Computed values

chalcopyrite CdSiAs₂ (I4̄2d) by HSEsol => net spin moment 0.00 μB per atom
Rb₂AgCrCl₆ (P3̄m1) by r2SCAN+rVV10 => net spin moment 0.00 μB per atom
TlGeTe₃ (R3̄) by r2SCAN+rVV10 => net spin moment 0.00 μB per atom
LiSnAs (P6₃mc) by DFT-r2SCAN => net spin moment 0.00 μB per atom
Ir₃Zn (Pm3̄m) by DFT-PBE => net spin moment 0.00 μB per atom
Ba₂PmNbO₆ (I4/m) by DFT-r2SCAN (remark: 4f moments left out) => net spin moment 0.00 μB per atom
Na₂LiGe (F4̄3m) by DFT-r2SCAN => net spin moment 0.00 μB per atom
OsSbAs (Pmn2₁) by DFT-r2SCAN => net spin moment 0.00 μB per atom
beta-Si₃N₄ by DFT-r2SCAN => net spin moment 0.00 μB per atom
Hg4Cd6S9 (C2) by DFT-r2SCAN => net spin moment 0.00 μB per atom
GdI2Cl (C2/m) by r2SCAN+rVV10 => net spin moment 0.00 μB per atom
Tl₂O (P4₂/nmc) by r2SCAN+rVV10 => net spin moment 0.00 μB per atom
ScNi₂P (Pnma) by DFT-PBE => net spin moment 0.00 μB per atom
KPb₂F₅ (I4/mcm) by DFT-PBE => net spin moment 0.00 μB per atom
KRu₃O₆ (P1̄) by DFT-r2SCAN => net spin moment 0.00 μB per atom
NaNiSe₂ (R3̄m) by r2SCAN+rVV10 => net spin moment 0.25 μB per atom
RbLaSe₂ (R3̄m) by DFT-PBE => net spin moment 0.00 μB per atom
ThPt₅Ga (R3̄m) by DFT-r2SCAN => net spin moment 0.00 μB per atom
Cs₂AgZnF₆ (P4₂/mnm) by DFT-r2SCAN (remark: the magnetic order is undecided) => net spin moment 0.00 μB per atom
NaTl₂GaF₆ (Fm3̄m) by DFT-HSE06 => net spin moment 0.00 μB per atom
Co3SbO6 (R3) by r2SCAN+U => net spin moment 0.00 μB per atom
SrAc₂Sc₂O₇ (I4/mmm) by DFT-r2SCAN => net spin moment 0.00 μB per atom
NaBeP (P6₃/mmc) by r2SCAN+rVV10 => net spin moment 0.00 μB per atom
RaGe2 (I41/amd) by DFT-r2SCAN => net spin moment 0.00 μB per atom
SrUF6 (P42/m) by r2SCAN+rVV10 => net spin moment 0.00 μB per atom
Sc4GaTe2 (I4/mcm) by DFT-PBE => net spin moment 0.33 μB per atom
PbCdSe₂ (R3̄m) by r2SCAN+rVV10 => net spin moment 0.00 μB per atom
ReTc2C (P-6m2) by DFT-r2SCAN => net spin moment 0.00 μB per atom
(PCl3)(BrCl) (Cm) by HSE06+D3 => net spin moment 0.00 μB per atom
Fe(CN)₂ (P3̄1m) by DFT (LDA) (remark: the magnetic order is undecided) => net spin moment 0.00 μB per atom
CsMn₄AsSe₃ (Amm2) by DFT-r2SCAN => net spin moment 0.00 μB per atom
Cs₂NaNbF₆ (Fm3̄m) by DFT-r2SCAN => net spin moment 0.00 μB per atom